amorphous mixed oxide of indium, gallium and zinc in the atomic proportions 2:3:1, O atom (bonded to 2 In and 2 Ga; 2.63 Å from the defect) at an O vacancy holding one H (charge -1; as H on metal; the missing O was bonded to 2 In and 2 Ga; nearest metals Ga at 1.8 Å, In at 2.4 Å, Ga at 2.5 Å, In at 3.1 Å and In at 3.3 Å) by r²SCAN (remark: such values missed their lab check; a learned potential made the glass; it may ionize in a larger cell; metals trap two of the electrons, and in HSE06 such forms are almost never as stable as charge +1) -> quadrupole coupling C_Q of ¹⁷O -2.68 MHz, field-gradient asymmetry η 0.60
a-InZnO (In:Zn = 1:2), O atom (bonded to 3 In and 1 Zn; 3.00 Å from the defect) at an O vacancy holding two H (charge 0; as two H on metals; the missing O was bonded to 1 In and 3 Zn; nearest metals Zn at 1.8 Å, In at 1.8 Å, Zn at 2.2 Å, Zn at 2.7 Å and In at 3.2 Å) by r²SCAN (remark: such values missed their lab check; a learned potential made the glass) -> quadrupole coupling C_Q of ¹⁷O 1.98 MHz, field-gradient asymmetry η 0.81
amorphous mixed oxide of indium, gallium and zinc in the atomic proportions 3:2:1, O atom (bonded to 1 In, 1 Ga and 2 Zn; 2.70 Å from the defect) at an O vacancy (charge +2; the missing O was bonded to 1 In, 2 Ga and 1 Zn; nearest metals In at 2.3 Å, Ga at 2.3 Å, Ga at 2.4 Å, Zn at 2.9 Å and Ga at 3.0 Å) by r²SCAN (remark: such values missed their lab check; a learned potential made the glass) -> quadrupole coupling C_Q of ¹⁷O 2.67 MHz, field-gradient asymmetry η 0.54
a-GaZnO (Ga:Zn = 5:1), O atom (bonded to 3 Ga; 2.95 Å from the defect) at an O vacancy with one H 2.2 Å away (charge -1; as H on metal; the missing O was bonded to 2 Ga and 1 Zn; the metals nearest to the vacant site are Ga at 1.6 Å, Ga at 1.7 Å, Zn at 2.4 Å, Ga at 3.0 Å and Ga at 3.1 Å) by HSE06 on r2SCAN geometries (remark: such values missed their lab check; a learned potential made the glass; metals trap two of the electrons) -> quadrupole coupling C_Q of ¹⁷O 4.62 MHz
amorphous mixed oxide of indium, gallium and zinc in the atomic proportions 10:1:1, O atom (bonded to 4 In at 2.13 to 2.31 Å), quenched structure 6, no defects by r²SCAN (remark: such values missed their lab check; a learned potential made the glass) -> quadrupole coupling C_Q of ¹⁷O -1.75 MHz, field-gradient asymmetry η 0.37
amorphous mixed oxide of indium, gallium and zinc in the atomic proportions 3:1:1, O atom (of a hydroxyl; neighbours Ga at 1.99 Å (which has 6 O), In at 2.21 Å (5 O), In at 2.51 Å (6 O); H at 0.982 Å; 0.98 Å from the defect) at interstitial H (charge +1; as a hydroxyl; nearest metals Ga at 2.4 Å, In at 2.6 Å, In at 2.7 Å, Zn at 2.8 Å and In at 3.0 Å) by HSE06 on r2SCAN geometries (remark: such values missed their lab check; a learned potential made the glass; the sign means little, as η is near 1) -> quadrupole coupling C_Q of ¹⁷O 5.45 MHz, field-gradient asymmetry η 0.90
amorphous In-Ga oxide (In:Ga = 1:1), O atom (bonded to 2 In and 1 Ga; 2.72 Å from the defect) at an O vacancy (charge +2; the missing O was bonded to 1 In and 2 Ga; nearest metals Ga at 1.8 Å, In at 1.9 Å, Ga at 2.9 Å, Ga at 3.2 Å and In at 3.7 Å) by r²SCAN (remark: such values missed their lab check; a learned potential made the glass) -> quadrupole coupling C_Q of ¹⁷O 5.47 MHz, field-gradient asymmetry η 0.56
a-GaZnO (Ga:Zn = 2:1), O atom (bonded to 3 Ga; 3.87 Å from the defect) at interstitial H (charge +1; as a hydroxyl; nearest metals Ga at 2.2 Å, Ga at 2.4 Å, Ga at 2.6 Å, Ga at 3.1 Å and Zn at 3.3 Å) by LAK on r2SCAN geometries (remark: such values missed their lab check; a learned potential made the glass) -> quadrupole coupling C_Q of ¹⁷O 4.77 MHz
a-InZnO (In:Zn = 5:1), O atom (bonded to 3 In; 3.84 Å from the defect) at an O vacancy holding one H (charge +1; as H on metal; the missing O was bonded to 4 In; nearest metals In at 2.0 Å, In at 2.4 Å, In at 2.4 Å, In at 2.9 Å and In at 3.4 Å) by LAK on r2SCAN geometries (remark: such values missed their lab check; a learned potential made the glass) -> quadrupole coupling C_Q of ¹⁷O 4.60 MHz
amorphous mixed oxide of indium, gallium and zinc in the atomic proportions 1:4:1, O atom (bonded to 2 In, 1 Ga and 1 Zn at 1.92 to 2.27 Å), quenched structure 7, no defects by HSE06 on r2SCAN geometries (remark: such values missed their lab check; a learned potential made the glass) -> quadrupole coupling C_Q of ¹⁷O -3.81 MHz
a-GaZnO (Ga:Zn = 1:1), O atom (neighbours Ga at 1.88 Å (which has 3 O), Ga at 1.92 Å (5 O), Zn at 1.99 Å (4 O); 1.79 Å from the defect) at an O vacancy with one H 4.0 Å away (charge -1; as H on metal; the missing O was bonded to 2 Ga and 2 Zn; the metals nearest to the vacant site are Ga at 1.3 Å, Zn at 1.8 Å, Zn at 2.1 Å, Zn at 3.2 Å and Zn at 3.4 Å) by r²SCAN (remark: such values missed their lab check; a learned potential made the glass; metals trap two of the electrons; the sign means little, as η is near 1) -> quadrupole coupling C_Q of ¹⁷O 4.29 MHz, field-gradient asymmetry η 0.92
a-InZnO (In:Zn = 1:5), O atom (bonded to 1 In and 3 Zn; 2.94 Å from the defect) at an O vacancy holding two H (charge 0; as two H on metals; the missing O was bonded to 4 Zn; nearest metals Zn at 1.7 Å, Zn at 2.0 Å, Zn at 2.1 Å, Zn at 2.6 Å and In at 3.1 Å) by LAK on r2SCAN geometries (remark: such values missed their lab check; a learned potential made the glass) -> quadrupole coupling C_Q of ¹⁷O -1.76 MHz
a-InGaO (In:Ga = 2:1), O atom (of a hydroxyl; neighbours In at 2.13 Å (which has 6 O), In at 2.29 Å (6 O), In at 2.31 Å (5 O); H at 0.989 Å; 0.99 Å from the defect) at interstitial H (charge +1; as a hydroxyl; nearest metals In at 2.3 Å, In at 2.6 Å, In at 2.7 Å, In at 2.7 Å and Ga at 3.0 Å) by LAK on r2SCAN geometries (remark: such values missed their lab check; a learned potential made the glass; the sign means little, as η is near 1) -> quadrupole coupling C_Q of ¹⁷O -4.57 MHz, field-gradient asymmetry η 0.82
a-InGaO (In:Ga = 3:1), O atom (bonded to 4 In; 3.61 Å from the defect) at interstitial H (charge +1; as a hydroxyl; nearest metals Ga at 2.5 Å, In at 2.5 Å, In at 2.6 Å, In at 2.6 Å and In at 3.1 Å) by r²SCAN (remark: such values missed their lab check; a learned potential made the glass) -> quadrupole coupling C_Q of ¹⁷O 2.76 MHz, field-gradient asymmetry η 0.71
amorphous In-Ga-Zn oxide (In:Ga:Zn = 2:1:3), O atom (bonded to 1 In, 1 Ga and 2 Zn at 1.81 to 2.31 Å), defect-free, quenched sample 7 by r²SCAN (remark: such values missed their lab check; a learned potential made the glass) -> quadrupole coupling C_Q of ¹⁷O 3.30 MHz, field-gradient asymmetry η 0.32
amorphous mixed oxide of indium, gallium and zinc in the atomic proportions 3:1:2, O atom (bonded to 2 In and 2 Zn; 3.45 Å from the defect) at interstitial H (charge -1; as a hydroxyl; nearest metals Ga at 2.6 Å, In at 2.7 Å, In at 2.7 Å, Zn at 2.8 Å and Zn at 2.8 Å) by r²SCAN (remark: such values missed their lab check; a learned potential made the glass; metals trap two of the electrons, and in HSE06 such forms are almost never as stable as charge +1; includes a lasting rearrangement of the glass; the sign means little, as η is near 1) -> quadrupole coupling C_Q of ¹⁷O -2.83 MHz, field-gradient asymmetry η 0.93
amorphous In-Ga-Zn oxide (In:Ga:Zn = 1:2:1), O atom (bonded to 1 In, 2 Ga and 1 Zn; 3.58 Å from the defect) at interstitial H (charge -1; as H on metal; nearest metals Ga at 1.6 Å, In at 2.1 Å, Zn at 2.9 Å, Zn at 3.4 Å and Zn at 3.4 Å) by LAK on r2SCAN geometries (remark: such values missed their lab check; a learned potential made the glass; usually not the lowest form at this charge; includes a lasting rearrangement of the glass) -> quadrupole coupling C_Q of ¹⁷O 3.92 MHz
a-GaZnO (Ga:Zn = 1:2), O atom (bonded to 1 Ga and 2 Zn; 3.45 Å from the defect) at an O vacancy holding one H (charge -1; as H on metal; the missing O was bonded to 1 Ga and 2 Zn; nearest metals Zn at 1.5 Å, Ga at 1.6 Å, Zn at 1.9 Å, Ga at 3.2 Å and Zn at 3.2 Å) by r²SCAN (remark: such values missed their lab check; a learned potential made the glass; metals trap two of the electrons, and in HSE06 such forms are almost never as stable as charge +1; the sign means little, as η is near 1) -> quadrupole coupling C_Q of ¹⁷O 4.67 MHz, field-gradient asymmetry η 0.92
amorphous InGaZnO4 generated with a cooling rate of 3 K/ps, O atom (bonded to 1 In, 1 Ga and 1 Zn; 2.44 Å from the defect) at an O vacancy holding one H (charge -1; as H on metal; the missing O was bonded to 1 In, 1 Ga and 2 Zn; nearest metals Zn at 1.3 Å, Ga at 1.9 Å, Zn at 1.9 Å, In at 2.6 Å and Ga at 3.2 Å) by r²SCAN (remark: such values missed their lab check; a learned potential made the glass; it may ionize in a larger cell; metals trap two of the electrons, and in HSE06 such forms are almost never as stable as charge +1) -> quadrupole coupling C_Q of ¹⁷O 4.18 MHz, field-gradient asymmetry η 0.73
amorphous Ga2O3, O atom (bonded to 3 Ga; 3.86 Å from the defect) at interstitial H (charge +1; as a hydroxyl; nearest metals Ga at 2.4 Å, Ga at 2.5 Å, Ga at 2.5 Å, Ga at 2.6 Å and Ga at 3.0 Å) by LAK on r2SCAN geometries (remark: such values missed their lab check; a learned potential made the glass; the sign means little, as η is near 1) -> quadrupole coupling C_Q of ¹⁷O 4.73 MHz
a-InGaO (In:Ga = 1:5), O atom (bonded to 3 Ga; 4.00 Å from the defect) at an O vacancy holding one H (charge +1; as H on metal; the missing O was bonded to 4 Ga; nearest metals Ga at 1.9 Å, Ga at 2.2 Å, Ga at 2.3 Å, Ga at 2.5 Å and Ga at 3.3 Å) by LAK on r2SCAN geometries (remark: such values missed their lab check; a learned potential made the glass) -> quadrupole coupling C_Q of ¹⁷O 2.52 MHz
amorphous In-Zn oxide (In:Zn = 2:1), O atom (bonded to 3 In and 1 Zn at 1.95 to 2.33 Å), defect-free, quenched sample 6 by HSE06 on r2SCAN geometries (remark: such values missed their lab check; a learned potential made the glass) -> quadrupole coupling C_Q of ¹⁷O 1.41 MHz
amorphous In-Ga oxide (In:Ga = 1:2), O atom (bonded to 3 Ga at 1.87 to 1.97 Å), defect-free, quenched sample 8 by HSE06 on r2SCAN geometries (remark: such values missed their lab check; a learned potential made the glass) -> quadrupole coupling C_Q of ¹⁷O 6.72 MHz
a-InZnO (In:Zn = 1:3), O atom (bonded to 1 In and 3 Zn; 3.20 Å from the defect) at an O vacancy (charge 0; the missing O was bonded to 1 In and 3 Zn; nearest metals Zn at 1.8 Å, Zn at 1.9 Å, In at 2.2 Å, Zn at 2.8 Å and Zn at 3.4 Å) by LAK on r2SCAN geometries (remark: such values missed their lab check; a learned potential made the glass) -> quadrupole coupling C_Q of ¹⁷O 3.12 MHz